Calculated properties

Compound & Symmetry & Functional & Highest Γ-point phonon frequency of the simulation cell [1/cm] \\
\hline
Al$_3$Rh$_2$Ta & P4/mmm & MACE-MPA-0 (machine-learned potential) & 360.6 \\